DFT results

The (11-20) surface of Al4As3Sb (R3m) (8.3 Å film) was studied in PBE, where its calculated smallest valence-to-conduction band gap at the same k-point equals 1.237 eV.
Within PBEsol, the (11-20) surface of In2AlAs2Sb (P3m1) (4.3 Å film) is found to have a surface energy of 0.43 J m-2.
trigonal MgSn$_{2}$Br$_{6}$ (P$\bar{3}$1m, #162) was studied in PBEsol (remark: without LO-TO splitting), where its maximum zone-center phonon frequency (no LO-TO splitting) equals 203 cm^-1.
trigonal CaCd$_{2}$As$_{2}$ (11$\bar{2}$0) (P$\bar{3}$m1, #164) (film 6.6 angstroms in thickness) was studied in WC, where its ionisation energy equals 4.30 eV.
A neutral Y-on-Sc antisite in hexagonal YSc (P$\bar{6}$m2, #187) (-2.4% biaxial strain in the (0001) plane, 36-atom supercell) was studied in PBEsol, where its N(E) within ~0.4 eV of E$_{F}$ equals 1.681 states/eV per atom.
tetragonal Nb$_{4}$N$_{5}$ (001) (I4/m, #87) (film 4.3 angstroms in thickness) was studied in rev-vdW-DF2 (remark: doubtful: it includes the strain energy of another functional's geometry), where its surface energy equals 1.45 J m-2.
Within LDA, a 2D slab of rhombohedral antimony telluride (Sb$_{2}$Te$_{3}$) (R$\bar{3}$m, #166) (1-layer) is found to have an ionisation energy of 4.30 eV.
Within SevenNet-l3i5 (machine-learned potential), tetragonal Pb$_{4}$SnSe$_{5}$ (100) (I4/mmm, #139) (film 6.4 angstroms in thickness) is found to have a surface energy of 0.44 J m-2.
trigonal TaWSi$_{2}$C$_{4}$ (P3m1, #156) was studied in r²SCAN+rVV10, where its N(E) within ~0.4 eV of E$_{F}$ equals 0.338 states/eV per atom.
The neutral F interstitial in B1 lead selenide (32-atom supercell) was studied in WC, where its calculated widest DOS gap near the Fermi level E$_{F}$ equals 0.304 eV and its calculated ε(lowest unoccupied) − ε(highest occupied) equals 0.000 eV. Experimentally, undoped PbSe (cubic, Fm-3m) has a band gap of 0.27 eV (300 K).
Within PBEsol, a film with its surfaces parallel to the (001) planes of PdAl (~7 Å thick) is found to have a N(E) within ~0.2 eV of E$_{F}$ of 0.316 states/eV per atom.
trigonal MnNbP$_{2}$ (10$\bar{1}$0) (P$\bar{3}$m1, #164) (film 11.3 angstroms in thickness) was studied in PBEsol, where its WF equals 4.94 eV.
Within PET-OMat-S (machine-learned potential), cubic BeFeNiSi (F$\bar{4}$3m, #216) is found to have an average volume per atom of 9.8 Å3/atom.
Within SevenNet-l3i5 (machine-learned potential), Hf4ZrTiN6 (Cm) is found to have a heat of formation of -1.77 eV atom⁻¹.
Within rev-vdW-DF2, a 2D slab of rhombohedral BiSbSeTe$_{2}$ (R3m, #160) (3 monolayers) is found to have a calculated smallest valence-to-conduction band gap at the same k-point of 0.324 eV.
Within SevenNet-0 (machine-learned potential), a neutral Si vacancy (site 1 of 2) in HfZrSi2O8 (I-4m2) (36-atom cell, from the pure elements) is found to have an energy of formation of 14.35 eV.